Simulation summary

compound, symmetry, theory, result
NbCoAs₂, "Pnma, no. 62", r2SCAN meta-GGA, minimum cobalt–arsenic bond distance d_min 2.32 Å; minimum niobium–arsenic bond distance d_min 2.61 Å
Li₄Tb₃ErS₈, "R3̄m, no. 166", r2SCAN meta-GGA, minimum erbium–sulfur bond distance d_min 2.71 Å; minimum lithium–sulfur bond distance d_min 2.73 Å; minimum terbium–sulfur bond distance d_min 2.74 Å
Hf₆PdSn, "Pm3̄, no. 200", r2SCAN meta-GGA, smallest hafnium–hafnium separation d_min 2.69 Å; minimum hafnium–palladium bond distance d_min 3.06 Å; minimum hafnium–tin bond distance d_min 3.08 Å
Tl₃AcSc₂Se₆, "C2/m, no. 12", r2SCAN+rVV10, minimum scandium–selenium bond distance d_min 2.73 Å; minimum actinium–selenium bond distance d_min 3.04 Å; minimum thallium–selenium bond distance d_min 3.15 Å
Sr₄ZnIn₂, "R3̄m, no. 166", r2SCAN meta-GGA, minimum strontium–indium bond distance d_min 3.44 Å; minimum strontium–zinc bond distance d_min 3.44 Å
La₃NSe₃, "P2₁/c, no. 14", r2SCAN+rVV10, minimum lanthanum–nitrogen bond distance d_min 2.29 Å; minimum lanthanum–selenium bond distance d_min 3.00 Å
usovite-type Ba₂CaCoFe₂F₁₄, -, r2SCAN+U, minimum iron–fluorine bond distance d_min 1.91 Å; minimum cobalt–fluorine bond distance d_min 1.98 Å; minimum calcium–fluorine bond distance d_min 2.23 Å; minimum barium–fluorine bond distance d_min 2.66 Å
Gd₃BiRu₄O₁₄, "R3̄m, no. 166", r2SCAN meta-GGA, minimum ruthenium–oxygen bond distance d_min 2.00 Å; minimum gadolinium–oxygen bond distance d_min 2.21 Å; minimum bismuth–oxygen bond distance d_min 2.26 Å
Sr₂Ag₂Al₃, "C2/m, no. 12", r2SCAN meta-GGA, minimum silver–aluminum bond distance d_min 2.62 Å; minimum strontium–silver bond distance d_min 3.24 Å
AuAsF6, F-43m, r2SCAN meta-GGA, minimum arsenic–fluorine bond distance d_min 1.74 Å; minimum gold–fluorine bond distance d_min 2.77 Å
LaY₃Au₄, "R3̄m, no. 166", r2SCAN meta-GGA, minimum yttrium–gold bond distance d_min 2.98 Å; minimum lanthanum–gold bond distance d_min 3.22 Å
Sr₃MgIn₃, "C2/m, no. 12", r2SCAN meta-GGA, minimum magnesium–indium bond distance d_min 2.93 Å; smallest indium–indium separation d_min 2.94 Å; minimum strontium–indium bond distance d_min 3.50 Å
Y3Pd2Ag2, Cmmm, r2SCAN meta-GGA, smallest palladium–palladium separation d_min 2.70 Å; minimum yttrium–palladium bond distance d_min 2.84 Å; minimum palladium–silver bond distance d_min 2.85 Å; minimum yttrium–silver bond distance d_min 3.14 Å
CsRb₂IrBr₆, "Pmmn, no. 59", r2SCAN+rVV10, minimum iridium–bromine bond distance d_min 2.49 Å; minimum rubidium–bromine bond distance d_min 3.37 Å; minimum cesium–bromine bond distance d_min 3.43 Å
CoP2, Pnnm, r2SCAN meta-GGA, smallest phosphorus–phosphorus separation d_min 2.22 Å; minimum cobalt–phosphorus bond distance d_min 2.23 Å
AgAuIn₂Se₄, "I4̄2m, no. 121", r2SCAN+rVV10, minimum gold–selenium bond distance d_min 2.59 Å; minimum indium–selenium bond distance d_min 2.61 Å; minimum silver–selenium bond distance d_min 2.62 Å
Zr4CoCu, P4/mcc, r2SCAN meta-GGA, smallest cobalt–cobalt separation d_min 2.68 Å; smallest copper–copper separation d_min 2.68 Å; minimum zirconium–cobalt bond distance d_min 2.69 Å
La₂NiPd₄Ga₃, "P4̄m2, no. 115", r2SCAN meta-GGA, minimum palladium–gallium bond distance d_min 2.51 Å; minimum nickel–palladium bond distance d_min 2.55 Å; minimum lanthanum–palladium bond distance d_min 3.21 Å
Y₉Al₅S₂₁, "R3, no. 146", r2SCAN meta-GGA, minimum aluminum–sulfur bond distance d_min 2.23 Å; minimum yttrium–sulfur bond distance d_min 2.72 Å
Ca3Zn3Si, C2/m, r2SCAN meta-GGA, minimum zinc–silicon bond distance d_min 2.52 Å; smallest zinc–zinc separation d_min 2.57 Å; minimum calcium–zinc bond distance d_min 3.00 Å
K₃NaBe₂H₈, "P3̄m1, no. 164", r2SCAN meta-GGA, minimum beryllium–hydrogen bond distance d_min 1.43 Å; minimum sodium–hydrogen bond distance d_min 2.25 Å; minimum potassium–hydrogen bond distance d_min 2.62 Å
Li₃Ag₃CuF₈, "C2/m, no. 12", r2SCAN+U, minimum copper–fluorine bond distance d_min 1.88 Å; minimum lithium–fluorine bond distance d_min 2.01 Å; minimum silver–fluorine bond distance d_min 2.28 Å
YPtCu, Cmcm, r2SCAN meta-GGA, minimum platinum–copper bond distance d_min 2.67 Å; minimum yttrium–platinum bond distance d_min 2.88 Å
WMoMn₄, "F4̄3m, no. 216", r2SCAN meta-GGA, smallest manganese–manganese separation d_min 2.43 Å; minimum molybdenum–manganese bond distance d_min 2.85 Å; minimum tungsten–manganese bond distance d_min 2.85 Å